At the r2SCAN level, an O atom (bonded to 3 In and 1 Ga; 2.98 Å from the defect) at an O vacancy holding two H (charge 0; as two H on metals; the missing O was bonded to 2 In, 1 Ga and 1 Zn; nearest metals Ga at 1.8 Å, In at 2.2 Å, In at 2.3 Å, Zn at 2.3 Å and In at 3.6 Å) in a-InGaZnO4 obtained at a quenching rate of 270 K ps⁻¹ (remark: such values missed their lab check; a learned potential made the glass) shows a quadrupole coupling C_Q of ¹⁷O of -1.83 MHz and a field-gradient asymmetry η of 0.87. At the r²SCAN+rVV10 level, MoCl5 adsorbed on a full inhibitor layer of diethyl sulfide (bound by Et2S → C2H5S* + C2H5*; 2.6 per nm²), less one molecule per cell, on clean (110) facet of Mo (surface cell area 1.54 nm²) (remark: not checked against measurements; the reference layer relaxed to a lower form) shows a molecular adsorption energy (negative if bound) of -6.62 eV. According to HSE06 ΔSCF on r²SCAN+rVV10 geometries, an F atom (bonded to 2 Mg of the surface) of reacted F2 (split into 2 × F (on Mg)) on bare MgO(100) surface (surface concentration Γ = 0.71 nm⁻²) (remark: not checked against measurements; other products may be lower) has a core-level F 1s binding-energy shift (relative to F bonded to F in gaseous F2) of -8.98 eV. According to r²SCAN+rVV10, an isolated Cu adatom on single-layer WSe2 (unreacted with the surface) (remark: this method missed its lab check) has a binding energy against the free atom (positive if bound) of 1.32 eV. At the r²SCAN+rVV10 level, a free-standing (111) slab of polar orthorhombic (Pca21) ZrO2 with 2 cation layers (c is the polar axis, 4 O per 46 Å² exchanged for F on each surface (2 F per O), faces assigned from the as-cleaved polarization) (remark: not checked against measurements; the film left that phase as it relaxed, and what it became depends on the search; the phase may yet survive in DFT) shows a spacing between cation layers 1 and 2 (counted from the polarization's positive face) of 3.701 Å. According to transition-state theory on r²SCAN+rVV10, the reaction HfCp(NMe2)3 → Hf(C5H5)(NMe2)2* + NMe2* (HfCp(NMe2)3 = (cyclopentadienyl)tris(dimethylamido)hafnium) at a full inhibitor layer of ethanethiol (bound by EtSH → C2H5S* + ½ H2; 6.1 per nm²) on clean (110) facet of W (surface cell area 1.48 nm², p = 10 Pa) (remark: not checked against measurements; from a constrained structure, not a true saddle; the final products' energy is unknown; with estimated vibrations) has a log10 of the net rate per site in s⁻¹, ignoring competing reactions (150 °C) of -66.1, a log10 of the net rate per site in s⁻¹, ignoring competing reactions (250 °C) of -54.8 and a log10 of the net rate per site in s⁻¹, ignoring competing reactions (350 °C) of -47.1. According to transition-state theory on rev-vdW-DF2//r²SCAN+rVV10, the etch step HF(g) → F (on 1 In) + H (on 1 As) (HF splitting its H-F bond, starting over In and As) on bare (110) surface of In0.5Ga0.5As (cell area 1.46 nm²) (remark: not checked against measurements; the alloy is an ordered stand-in) has a log10 of the rate of crossing the barrier in s⁻¹ (from the gas at 1 Torr, per free site, 600 °C) of 4.7, a log10 of the rate constant of crossing the barrier in s⁻¹ (from the adsorbed state, 25 °C) of 9.0, a log10 of the rate constant of crossing the barrier in s⁻¹ (from the adsorbed state, 250 °C) of 10.4 and a log10 of the rate constant of crossing the barrier in s⁻¹ (from the adsorbed state, 600 °C) of 11.2. According to r²SCAN+rVV10 with PBEsol's Born charges and ε∞, perovskite SrTiO3 with 1 Hf for Ti in 4 formula units ((110) film clamped to the lattice of SrRuO3, space group P1, pseudocubic axes a ≤ b, single domain at 0 K and fixed strain) (remark: this method missed its lab check; a very soft mode makes the permittivity uncertain normal to the film; for one orientation of the dopants; the cell is polar, so this may be a frozen ferroelectric's response; omits the quantum motion that keeps real SrTiO3 non-polar) has a mean static permittivity of 117, a static permittivity normal to the film of 166, a static permittivity along a of 121, a static permittivity along b of 143 and a static permittivity along c of 85.7.